Simulation summary

crystal	space group	system	functional	remark	result
Ni3Ag	C2/m	-	HSE	doubtful: the cell isn't fully relaxed	net spin moment 0.78 μB per atom
LiScPtSi	F-43m	(001) in-plane biaxial strain of -2%	SevenNet-l3i5 (machine-learned potential)	-	V/N 15.2 Å3/atom
Na5LiO6	R32	-	HSE	-	directional harmonic mean hole mass ⟨1/m_h*⟩⁻¹ 2.873 m_e
RhGe2	I4/mcm	-	GGA-PBEsol	without LO-TO splitting	highest-frequency Γ mode without LO–TO splitting 282 cm^-1
LaGaSeS	Pm	-	HSE	-	calculated direct gap E_g,dir 1.793 eV
CdHgZnSe3	Cm	-	HSE	-	average electron effective mass 0.08 m_e
rock-salt ZnSe	-	(001) in-plane biaxial strain of +1%	HSE03	-	lowest optical phonon frequency at Γ (imaginary shown as negative) -46.16 cm^-1
CaCu2In	Fm-3m	-	GGA-PBEsol	without LO-TO splitting	highest-frequency Γ mode without LO–TO splitting 233 cm^-1
ordered BeSe0.5S0.5	Cmmm	-	WC	-	bulk modulus B_0 80 GPa
CTAS (Ca3Al3Si2TaO14)	-	-	BEEF-vdW	doubtful	average electron effective mass 2.04 m_e
half-Heusler ZrPtPb	-	-	r²SCAN	-	average electron effective mass 0.80 m_e
ordered Ga0.25Al0.75N	P3m1	+2.4% axial strain in the [0001] direction	GGA-PBEsol	-	V/N 10.9 Å3/atom